At the r²SCAN+U level, VInO₃ (space group R3c, rhombohedral) shows a ρ of 6.26 g/cc and an energy relative to competing phases of 46 meV per atom.
According to r2SCAN meta-GGA, La₂BaO₄ (space group P6₃/mmc, hexagonal) has a ρ of 6.38 g/cc, an energy relative to competing phases of 27 meV per atom and a cohesive energy E_c of 6.44 eV per atom.
At the r²SCAN+U level, bismuth ferrite (space group P4₁, tetragonal) shows a ρ of 7.65 g/cc and an energy relative to competing phases of 9 meV per atom. Experimentally, BiFeO3 (rhombohedral R3c) has a density of 8.33 g/cm³ (powder, X-ray density, XRD Rietveld).
According to r2SCAN meta-GGA, CrMnFe4As2 (space group P4/nmm) has a ρ of 7.20 g/cc, an energy relative to competing phases of 56 meV per atom, a cohesive energy E_c of 4.05 eV per atom and a N(E_F) of 0.51 per eV per atom.
At the r2SCAN meta-GGA level, CuRbF₆ (space group R3̄m, rhombohedral) shows a ρ of 3.62 g/cc, an energy relative to competing phases of 42 meV per atom and a cohesive energy E_c of 2.87 eV per atom.
At the r2SCAN meta-GGA level, ordered Ba₀.₅Sr₀.₅GeO₃ (space group Fm3̄m, cubic) shows a ρ of 6.70 g/cc and an energy relative to competing phases of 136 meV per atom.
According to r²SCAN+U+rVV10, BaYCo2O5 (space group P4/mmm) has a ρ of 6.28 g/cc and a N(E_F) of 0.10 per eV per atom.
At the r2SCAN meta-GGA level, MnRhIrGe (space group P4/nmm) shows a ρ of 12.64 g/cc, an energy relative to competing phases of 59 meV per atom, a cohesive energy E_c of 5.37 eV per atom and a N(E_F) of 0.25 per eV per atom.